When C$_{10}$H$_{12}$N$_{2}$O$_{10}$Zn$_{2}$ (P2$_{1}$/c) is calculated with r²SCAN+rVV10 shifted to the HSE06 gap, the index of refraction at 589 nm for light polarized 13° from the c-axis is 1.61, the n$_{b}$(589 nm) is 1.66 and the n (λ = 589 nm, E at 55° to a) is 1.70.
When Ta$_{2}$Nb$_{5}$Al (I4/mmm) is calculated with r2SCAN meta-GGA, the D(E$_{F}$) is 1.18 per eV per atom.
We ran r2SCAN meta-GGA on RaZnH4 (Pnma) and found that its CBM effective mass is 1.30 m_0.
When ErNi4Au (F-43m) is calculated with r2SCAN meta-GGA, the bare Drude plasma energy is 3.28 eV, the negative of the ratio of the real to the imaginary part of the permittivity at 633 nm is 0.42, the solar absorptivity of the opaque material is 36 %, the visible light transmission (VLT) through a 10 nm film is 22 % and the ⟨ε$_{2}$^inter⟩ (800–2500 nm) is 48.
When C24H12Cl4N4O2S8 (P-1) is calculated with r²SCAN+rVV10, the Bader volume averaged over C sites is 9.6 Å^3, the Bader volume averaged over H sites is 5.3 Å^3, the Bader volume averaged over O sites is 15.2 Å^3, the Bader volume averaged over N sites is 14.6 Å^3, the Bader volume averaged over S sites is 22.8 Å^3 and the Bader volume averaged over Cl sites is 27.7 Å^3.
We ran r²SCAN+rVV10 on Ba3As2O (Pbam) and found that its electron occupation of the 5p subshell per barium atom is 5.9, its band center ε_5p − E$_{VBM}$ of occupied Ba states is -13.32 eV, its electron occupation of the 4s subshell per arsenic atom is 1.8, its band center ε_4s − E$_{VBM}$ of occupied As states is -10.04 eV, its electron occupation of the 4p subshell per arsenic atom is 4.4 and its band center ε_4p − E$_{VBM}$ of occupied As states is -2.01 eV.
When CuAu4 (I4/mmm) is calculated with r2SCAN meta-GGA, the theoretical energy band gap is 0.00 eV.
When CaUV$_{2}$O$_{9}$ (Pmn2$_{1}$) is calculated with r2SCAN meta-GGA, the nearest-neighbour bond length d(V–O) is 1.63 Å, the nearest-neighbour bond length d(U–O) is 1.81 Å and the nearest-neighbour bond length d(Ca–O) is 2.35 Å.
When AuSn (I4/mmm) is calculated with r2SCAN meta-GGA, the lightness (L*) is 92, the CIE a* is 0.00, the b* value is -2 and the C* value in CIELAB color space is 2.
When Rb6AtCl5 (C2/m) is calculated with r²SCAN+rVV10 shifted to the HSE06 gap, the energy at which direct absorption first reaches 1 per micrometre is 5.06 eV, the theoretical absorption threshold measured from the band-gap energy is 0.08 eV, the energy at which direct absorption first reaches 10 per micrometre is 6.21 eV, the direct contribution to the absorption coefficient at 589 nm is 0.00 per μm and the ideal solar cell efficiency for a 0.5 μm thick absorber with direct absorption only is 0.0 %.
When Fe$_{2}$CuGe$_{2}$ (Pmma) is calculated with r2SCAN meta-GGA, the elastic tensor component C$_{44}$ is 64.8 GPa, the elastic tensor component C$_{55}$ is 49.1 GPa and the elastic tensor component C$_{66}$ is 66.2 GPa.
We ran r²SCAN+U+rVV10 on K$_{2}$VCl$_{6}$ (Immm) and found that its Curie temperature (Tc) is 1.9 K, its T$_{ord}$ (mean field) is 2.6 K, its θ$_{CW}$ is 2.6 K, its energy width of the spin-wave spectrum is 3.4 meV, its stiffness constant D in the magnon dispersion E = Dq² is 8.3 meV Å² and its A$_{ex}$ is 0.02 pJ/m.
When Rh2ZnB2 (I4/mmm) is calculated with r2SCAN meta-GGA, the reflectance at a wavelength of 450 nm is 44 %, the reflectance at a wavelength of 550 nm is 44 %, the reflectance at a wavelength of 633 nm is 42 % and the reflectance at a wavelength of 650 nm is 42 %.
When BaAgTeCl (P4/nmm) is calculated with HSE06 hybrid DFT, the theoretical minimum direct band gap is 2.18 eV, the theoretical band gap in the presence of spin-orbit coupling is 1.94 eV and the theoretical SOC-corrected minimum direct gap is 1.94 eV.
We ran r2SCAN meta-GGA on A15 Mo3Pt (Pm-3n) and found that its elastic tensor component C$_{11}$ is 513 GPa, its elastic tensor component C$_{12}$ is 168 GPa and its elastic tensor component C$_{44}$ is 51.7 GPa.
When In$_{3}$BrCl$_{5}$ (Cmmm) is calculated with r²SCAN+rVV10, the V$_{zz}$(Br) is -28.6 ×10²¹ V/m², the EFG asymmetry (Br) is 0.03, the magnitude of the Br quadrupole coupling constant is 213 MHz and the frequency of the uppermost Br NQR line is 107 MHz.
When MgSn(SO$_{4}$)$_{2}$ (C2/m) is calculated with r2SCAN meta-GGA, the electron occupation of the 5s subshell per tin atom is 1.9, the band center ε_5s − E$_{VBM}$ of occupied Sn states is -3.31 eV, the electron occupation of the 5p subshell per tin atom is 0.8, the band center ε_5p − E$_{VBM}$ of occupied Sn states is -4.68 eV, the electron occupation of the 3p subshell per sulfur atom is 1.2 and the band center ε_3p − E$_{VBM}$ of occupied S states is -6.75 eV.
We ran r2SCAN meta-GGA on Y$_{3}$RuO$_{7}$ (Amm2) and found that its electron occupation of the 4d subshell per yttrium atom is 1.1, its band center ε_4d − E$_{VBM}$ of occupied Y states is -2.79 eV, its electron occupation of the 4d subshell per ruthenium atom is 5.5, its band center ε_4d − E$_{VBM}$ of occupied Ru states is -4.20 eV, its electron occupation of the 2p subshell per oxygen atom is 4.9 and its band center ε_2p − E$_{VBM}$ of occupied O states is -2.46 eV.
When YTi$_{6}$Sn$_{4}$ (R$\bar{3}$m) is calculated with r2SCAN meta-GGA, the N_4d(E$_{F}$) of Y in states/(eV·Y atom) is 0.62, the N_3d(E$_{F}$) of Ti in states/(eV·Ti atom) is 0.90, the N_5s(E$_{F}$) of Sn in states/(eV·Sn atom) is 0.010 and the N_5p(E$_{F}$) of Sn in states/(eV·Sn atom) is 0.13.
We ran r²SCAN+rVV10 on La$_{4}$Bi$_{3}$Te (I4/mmm) and found that its bulk modulus is 56 GPa.
We ran r²SCAN+U+rVV10 on HgFe2Br8 (C2/m) and found that its heat of formation is -0.57 eV per atom.
When CsKTcF$_{6}$ (P$\bar{3}$1c) is calculated with r2SCAN meta-GGA, the Bader volume averaged over Cs sites is 38.1 Å^3, the Bader volume averaged over K sites is 20.1 Å^3, the Bader volume averaged over Tc sites is 10.5 Å^3 and the Bader volume averaged over F sites is 17.3 Å^3.
We ran r2SCAN meta-GGA on Fr3LaF6 (C2/m) and found that its mean atomic volume is 26.9 A^3/atom.
We ran r²SCAN+rVV10 shifted to the HSE06 gap on ordered Sn$_{0.5}$Ge$_{0.5}$S$_{2}$ (C2/m) and found that its refractive index at 589 nm for light polarized almost perpendicular to the bc plane is 2.93, its n$_{b}$(589 nm) is 3.05 and its index of refraction at 589 nm for light polarized 6° from the c-axis is 3.07.
When Ba$_{3}$Ge$_{4}$ (Cmmm) is calculated with r2SCAN meta-GGA, the theoretical energy band gap is 0.09 eV.
We ran r2SCAN meta-GGA on Mg$_{8}$Pd$_{2}$Zn (Cm) and found that its (ρλ)_max (worst transport axis) is 17.4 ×10⁻¹⁶ Ω m².
When CeCuCd (P$\bar{6}$2m) is calculated with r2SCAN meta-GGA, the mean atomic volume is 22.5 A^3/atom.
We ran r2SCAN meta-GGA on CdPt(PO$_{4}$)$_{2}$ (C2/m) and found that its mean atomic volume is 11.9 A^3/atom.
We ran r2SCAN meta-GGA on BaIr$_{2}$AsP (I4mm) and found that its optical dielectric constant (real part, 633 nm) is 4.4 and its imaginary part of the dielectric constant at a wavelength of 633 nm is 11.
When Ca$_{3}$Ir$_{2}$Sn$_{4}$ (C2/m) is calculated with r2SCAN meta-GGA, the theoretical band gap in the presence of spin-orbit coupling is 0.00 eV.
We ran r2SCAN meta-GGA on Ca$_{9}$Fe$_{2}$N$_{8}$ (C2/m) (remark: With all its spins parallel, the crystal lies 60 meV per spin above this order in r2SCAN, which is far more than in the model. So its spins don't follow the model, and none of these values can be relied on) and found that its θ$_{CW}$ is -65 K.
When Ca$_{6}$As$_{2}$PCl$_{3}$ (C2/m) is calculated with r²SCAN+rVV10, the heat of formation is -1.95 eV per atom.